{"compound": "HfO₂(1̄11) (monoclinic, hydroxylated, 2.3 terminal OH nm⁻² + 2.3 bridging OH nm⁻²)", "system": "surface Hf atom (bonded to 6 O and H, and to C of the adsorbate; 1.8 Å below the adsorbate-free surface's top heavy atom) beside intact adsorbed AlMe2(OiPr), coverage 0.76 per nm²", "method": "r2SCAN+rVV10", "shortest Hf–O bond length [Å]": 2.06, "maximum bond distance r_max(Hf–O) [Å]": 2.27, "hafnium–hydrogen bond length [Å]": 2.30, "Hf–C bond length to the adsorbate [Å]": 2.55}